When an O atom (bonded to 3 In and 1 Ga; 3.61 Å from the defect) at interstitial H (charge -1; as H on metal; nearest metals Zn at 1.6 Å, Ga at 1.8 Å, Zn at 2.9 Å, Ga at 3.0 Å and Ga at 3.3 Å) in amorphous In-Ga-Zn oxide (In:Ga:Zn = 1:1:2) is calculated with HSE06 on r2SCAN geometries (remark: such values missed their lab check; a learned potential made the glass; usually not the lowest form at this charge; includes a lasting rearrangement of the glass), the electric quadrupole coupling constant C_Q of the O-17 nucleus is 2.05 MHz.
We ran ωB97X-D3(BJ) on the transition state of the gas-phase ligand exchange MoO2(acac)2 + Al(CH3)2Cl → MoO2(acac)Cl + Al(acac)(CH3)2 (singlet path; acac: acetylacetonate) and found that its breaking Mo–O bond length is 2.64 Å, its Mayer bond order of the breaking Mo–O bond is 0.16, its breaking Al–Cl bond length is 2.98 Å, its Mayer bond order of the breaking Al–Cl bond is 0.10, its Mo···Cl separation in the nascent bond is 2.35 Å and its Mayer bond index for the forming Mo-Cl bond is 0.91.
We ran HSE06 hybrid DFT on the vacancy-H pair (V(Ge)–H(i)) in quartz-type germanium oxide (0 charge state, S = 1/2, symmetry close to C1) and found that its net unpaired spin on all germanium atoms combined is -0.01 electrons, its net unpaired spin on all hydrogen atoms combined is 0.00 electrons and its net unpaired spin on all oxygen atoms combined is 1.01 electrons.
We ran r2SCAN+rVV10//rev-vdW-DF2 on Si(CH3)(CHCH2) adsorbed on Al/Cu-terminated θ-CuAl2 (101) slab (remark: the same calculation in rev-vdW-DF2 missed its lab check; the surface itself rearranges) and found that its E_f [CH4(g)/SiH4(g)/H2(g) reference] is 2.41 eV.